Task: estimate the r2SCAN on r2SCAN+rVV10 geometries result for a surface Ta atom (bonded to 2 H and 10 Ta, and to C and Si of the adsorbate; 0.2 Å above the adsorbate-free surface's top heavy atom) beside the adsorbed product of the step SiHMe3 → SiMe3* + H* on bare Ta(110) (coverage 0.81 per nm²) (remark: the product may have lower forms).
Answer: Q_Bader of Ta (ground state) 0.38 e and Bader atomic charge q(Ta) in the core-hole final state, hole charge counted -0.34 e